First-principles data

Formula & Symmetry & Method & Thermal expansion coefficient along the c axis at 300 K calculated with r2SCAN [ppm/°C] \\
\hline
CaRuRhSi2 & I-4m2 & r2SCAN, quasi-harmonic to first order & 12.3 \\
chalcopyrite SnMgP2 & - & r2SCAN, quasi-harmonic to first order & 3.7 \\
tetragonal AlInCu2Se4 & #82 & r2SCAN, quasi-harmonic to first order & 7.6 \\
monoclinic lanthanum(III) tungstate & #15 & r2SCAN, quasi-harmonic to first order & 6.1 \\
Sn3SiO8 & Immm & r2SCAN, quasi-harmonic to first order & 5.7 \\
tetragonal HfTe4 & #124 & r2SCAN, quasi-harmonic to first order & 12.6 \\
tetragonal In3AgAs2S2 & #115 & r2SCAN+rVV10, quasi-harmonic to first order & 3.1 \\
ZnSb4O9 & P2/c & r2SCAN, quasi-harmonic to first order & 0.7 \\